Computed values

| Formula | Space group | Case | lab value | Functional | Result |
|---|---|---|---|---|---|
| Cu2O | Pbcm | - | Cu2O (cuprite, Pn-3m): bulk modulus = 110 GPa (300 K, adiabatic) | r²SCAN+U+rVV10 | compression modulus 65 GPa |
| tetragonal Mo23Rh4Al3 | P4/mmm | - | - | r²SCAN | calculated band-gap energy 0.00 eV |
| Nb9O21(PO4) | I-4 | (100) surface | - | r²SCAN | surface energy per unit area 0.97 J/m2 |
| orthorhombic K4IrAgSn9 | Fmm2 | - | - | r²SCAN+rVV10 | formation energy per atom -0.21 eV atom⁻¹ |